First-principles data

Q: What does DFT-PBEsol give for triclinic Cu1 Ge2 O5 (space group P-1) (remark: doubtful: the gap is so narrow that the bands may be inverted)?
A: The electron band mass is 1.82 m_e.

Task: estimate the vdW-DF3-opt2 result for tetragonal Bi1 La1 S1 (space group P4/nmm) (remark: doubtful: it includes the strain energy of another functional's geometry).
Answer: enthalpy of formation -1.60 eV atom⁻¹